Computed values

PBE predicts that the (11-20) surface of In5PAs2Sb2 (R3m) (8.9 Å film) has a ⟨dNN⟩ of 2.690 Å, an extent of the slab's atomic coordinates along the surface normal of 7.839 Å and a minimum nearest-neighbour distance of 2.549 Å. LDA gives the (0001) surface of La2O3 (P-3m1) (5.9 Å film) a ⟨dNN⟩ of 2.390 Å, an extent of the slab's atomic coordinates along the surface normal of 4.066 Å and a minimum nearest-neighbour distance of 2.320 Å. PBEsol predicts that the (100) surface of HfO2 (P42/nmc) (5.3 Å film) (remark: doubtful) has a ⟨dNN⟩ of 2.088 Å and a minimum nearest-neighbour distance of 2.042 Å. PBEsol predicts that the (110) surface of HfTiN2 (P4/mmm) (8.8 Å film) has a ⟨dNN⟩ of 2.085 Å, an extent of the slab's atomic coordinates along the surface normal of 6.672 Å and a minimum nearest-neighbour distance of 1.961 Å. PBE+D3(BJ) predicts that a sheet of TaSe2 (P63/mmc) (1 layer) has a ⟨dNN⟩ of 2.601 Å, a thickness t measured between outermost atomic centres of 3.365 Å and a cell parameter a of 3.435 Å. PBE gives the (100) surface of IrPdGe (P4/nmm) (7.8 Å film) a ⟨dNN⟩ of 2.478 Å, an extent of the slab's atomic coordinates along the surface normal of 6.005 Å and a minimum nearest-neighbour distance of 2.467 Å. PBE gives the (110) surface of WFe2Al (Fm-3m) (6.2 Å film) (remark: not the ground state) a ⟨dNN⟩ of 2.469 Å, an extent of the slab's atomic coordinates along the surface normal of 4.518 Å and a minimum nearest-neighbour distance of 2.436 Å. LDA gives the (010) surface of GaAl3As4 (Cm) (9.9 Å film) a ⟨dNN⟩ of 2.417 Å, an extent of the slab's atomic coordinates along the surface normal of 8.375 Å and a minimum nearest-neighbour distance of 2.379 Å. PBE gives the (110) surface of Nb3W (Fm-3m) (6.9 Å film) a ⟨dNN⟩ of 2.780 Å, an extent of the slab's atomic coordinates along the surface normal of 4.614 Å and a minimum nearest-neighbour distance of 2.735 Å. PBE gives the (11-20) surface of MgAl2N2 (R-3m) (4.5 Å film) a ⟨dNN⟩ of 1.889 Å, an extent of the slab's atomic coordinates along the surface normal of 3.490 Å and a minimum nearest-neighbour distance of 1.822 Å. PBE predicts that the (010) surface of GeSe2 (Fdd2) (22.1 Å film) has a ⟨dNN⟩ of 2.399 Å, an extent of the slab's atomic coordinates along the surface normal of 20.60 Å and a minimum nearest-neighbour distance of 2.378 Å. PBEsol gives the (010) surface of β-Ag2Te (P21/c) (4.4 Å film) a ⟨dNN⟩ of 2.708 Å, an extent of the slab's atomic coordinates along the surface normal of 3.215 Å and a minimum nearest-neighbour distance of 2.684 Å. PBEsol predicts that the (110) surface of CaHfIrZn (F-43m) (7.0 Å film) has a ⟨dNN⟩ of 2.729 Å, an extent of the slab's atomic coordinates along the surface normal of 6.786 Å and a minimum nearest-neighbour distance of 2.576 Å. PBE predicts that the (100) surface of CoNi2Si6 (Immm) (7.6 Å film) has a ⟨dNN⟩ of 2.328 Å, an extent of the slab's atomic coordinates along the surface normal of 5.848 Å and a minimum nearest-neighbour distance of 2.278 Å. PBE predicts that a (010) film of CoTe2 (about 9 Å thick, with Se for the outermost Te) has a ⟨dNN⟩ of 2.474 Å, a thickness t measured between outermost atomic centres of 7.668 Å and a nearest-neighbour separation between a substitutional atom and the host film of 2.383 Å. PBE predicts that the (001) surface of Hf2ZrC3 (Immm) (9.9 Å film) has a ⟨dNN⟩ of 2.232 Å, an extent of the slab's atomic coordinates along the surface normal of 8.109 Å and a minimum nearest-neighbour distance of 2.175 Å.